Calculated properties

compound & system & functional & remark & number of free holes per dopant \\
\hline
Be_B-doped cubic BN (F-43m) at 3.12% B-site occupancy (2.7×10^21 cm^-3) & periodic array of neutral dopants, at the undoped r2SCAN lattice, no spin-orbit coupling & LAK on r2SCAN geometries & not checked against measurements & 1 \\